Computed values

DFT (PBEsol) predicts that Zn4Pd2LaCa3 in C2, monoclinic has an average bond length from Ca to its 15 closest atoms of 3.349 Å and an average bond length from La to its 15 closest atoms of 3.357 Å.